- K2OsNbO6 (space group Fm-3m): r2SCAN+rVV10 mean atomic volume 12 Å3/atom
- Ra4AcThMo2O12 (space group Pm): HSE mean atomic volume 17 Å3/atom
- monoclinic Bi2IrO5 (space group P2/c): r2SCAN+rVV10 total magnetic moment per atom 0.0 Bohr magnetons per atom
- monoclinic Cr2Ge (space group C2/m): r²SCAN total magnetic moment per atom 0.0 Bohr magnetons per atom
- Bi3O4 (space group P222): r2SCAN+rVV10 formation enthalpy -1.2 eV per atom
- monoclinic Ti2GeO5 (space group P21/c): PET-MAD, harmonic, on a structure that the potential relaxed and DFT didn't lowest zone-center optical phonon frequency (MLIP, imaginary shown as negative) 59 cm⁻¹, highest zone-centre mode wavenumber from an ML force field neglecting LO/TO splitting 780 cm⁻¹, minimum phonon frequency over cell-doubling q-points with a machine-learned interatomic potential (negative values denote imaginary frequencies) 21 cm⁻¹, highest phonon frequency from a machine-learned interatomic potential 811 cm⁻¹
- rhombohedral NaFe3Pd2O9 (space group R-3c): r2SCAN+U compression modulus 181 GPa
- rhombohedral MgZn4Te4Se (space group R3m), light: 520, lifetime: 1, gap: HSE06, bands: semilocal: HSE06, with r2SCAN's spin-orbit correction theoretical cell absorber Eg 2.17 eV
- monoclinic Co2Sn5 (space group C2/c): r²SCAN crystal density 8.46 g/cc, E_compound − E_competing phases 179 meV per atom, cohesion energy 3.50 eV per atom, DOS at the Fermi level 0.51 per eV per atom
- VAsO4 (space group Pnma): r2SCAN+U mean atomic volume 12 Å3/atom
- cubic Ba3Fe4O9 (space group Im-3): r2SCAN+U, by a search for non-collinear orders total magnetization from a noncollinear calculation 0.00 μB per formula unit
- orthorhombic MoB2O6 (space group Pmn21): r²SCAN shear modulus of elasticity 27 GPa, Young's modulus of elasticity 61 GPa
- orthorhombic TiVN2(102) surface (space group Pmmn): r²SCAN surface energy per unit area 1.5 J m⁻²
- CaMg7V6O14 (space group R-3): r2SCAN+U stabilisation energy of spiral magnetic order with respect to the lowest-energy collinear order 5.4 meV per magnetic atom, magnitude of the spin-spiral wave vector q 318 ° per nm, spin-spiral period 11 angstrom, canting angle from collinear alignment of the spin spiral's closest spins that rotate relative to each other 79 °
- tetragonal CuAlSn2O6 (space group P42/mnm): r2SCAN+rVV10 mean atomic volume 11 Å3/atom
- orthorhombic BiCuInSe4 (space group Imma): r2SCAN+rVV10 total magnetic moment per atom 0.0 Bohr magnetons per atom